{"compound": "AgSbTeO6(0 1 1) surface", "space_group": "Imma, No. 74", "method": "DFT (r2SCAN)", "ionization potential [eV]": 5.6}
{"compound": "K2CdO(O2)", "space_group": "Cc, No. 9", "system": "(0 1 0) surface", "method": "r²SCAN+rVV10", "ionization potential [eV]": 3.0}
{"compound": "SrCaSi", "space_group": "Pnma", "system": "(011) surface", "method": "DFT (r2SCAN)", "ionization potential [eV]": 2.6}
{"compound": "Be6Al2O9", "space_group": "P-31m", "system": "(11-20) surface", "method": "DFT (r2SCAN)", "ionization potential [eV]": 6.1}
{"compound": "Na2GeS3", "space_group": "Cmc21", "system": "(100) surface", "method": "DFT (r2SCAN)", "ionization potential [eV]": 5.2}
{"compound": "hafnium tungsten nitride (Hf3WN6)", "space_group": "Ia-3, No. 206", "system": "(1 1 1) surface", "method": "DFT (r2SCAN)", "ionization potential [eV]": 5.4}
{"compound": "chalcopyrite cadmium germanium diarsenide(1 1 0) surface", "method": "r²SCAN+rVV10", "ionization potential [eV]": 5.2}
{"compound": "bismuth tin telluride (BiSnTe3)", "space_group": "P-31m, No. 162", "system": "(0001) surface", "method": "r²SCAN+rVV10", "ionization potential [eV]": 5.1}
{"compound": "high-temperature cubic barium sulphate(1 0 0) surface", "method": "DFT (r2SCAN)", "ionization potential [eV]": 6.8}
{"compound": "Ag2CrCO2F6(0 0 1) surface", "space_group": "P-1, No. 2", "method": "DFT (r2SCAN)", "ionization potential [eV]": 6.9}
{"compound": "lithium niobium telluride (Li3NbTe4)", "space_group": "P-43m, No. 215", "system": "(1 0 0) surface", "method": "DFT (r2SCAN)", "ionization potential [eV]": 4.6}
{"compound": "Ca3TbAlTi3O12(0 1 0) surface", "space_group": "Pc, No. 7", "method": "DFT (r2SCAN)", "remark": "4f levels left out", "ionization potential [eV]": 6.3}
{"compound": "zinc beryllium nitride (ZnBe5N4)", "space_group": "Pmmn, No. 59", "system": "(1 2 1) surface", "method": "DFT (r2SCAN)", "ionization potential [eV]": 4.2}
{"compound": "ScMoO4F", "space_group": "C2/c", "system": "(110) surface", "method": "DFT (r2SCAN)", "ionization potential [eV]": 9.0}
{"compound": "BeAlBO4(0 1 0) surface", "space_group": "Pc, No. 7", "method": "DFT (r2SCAN)", "ionization potential [eV]": 7.2}
{"compound": "Cs2AuSn", "space_group": "I-42m", "system": "(110) surface", "method": "DFT (r2SCAN)", "ionization potential [eV]": 2.5}
{"compound": "strontium lanthanum molybdenum oxide (Sr3LaMo3O12)", "space_group": "P-1, No. 2", "system": "(0 0 1) surface", "method": "r²SCAN+U", "ionization potential [eV]": 3.6}
{"compound": "MnS", "space_group": "R-3m", "system": "(0001) surface", "method": "r²SCAN+rVV10", "ionization potential [eV]": 5.9}
{"compound": "BeMoO4 (beryllium molybdate)", "space_group": "I-4, No. 82", "system": "(1 0 0) surface", "method": "DFT (r2SCAN)", "ionization potential [eV]": 8.7}
{"compound": "liebenbergite (dinickel orthosilicate)", "system": "(1 0 0) surface", "method": "r²SCAN+U", "ionization potential [eV]": 5.6}
{"compound": "Sr2AlRuO6", "space_group": "Fm-3m", "system": "(210) surface", "method": "DFT (r2SCAN)", "ionization potential [eV]": 4.5}
{"compound": "MnFe2O4 (manganous ferrite)", "space_group": "Imma, No. 74", "system": "(1 1 0) surface", "method": "r²SCAN+U", "ionization potential [eV]": 5.0}
{"compound": "LaYO3", "space_group": "R-3", "system": "(01-12) surface", "method": "DFT (r2SCAN)", "ionization potential [eV]": 4.3}
{"compound": "BaCO3 (barium carbonate)", "space_group": "P-62m, No. 189", "system": "(10-10) surface", "method": "DFT (r2SCAN)", "ionization potential [eV]": 4.5}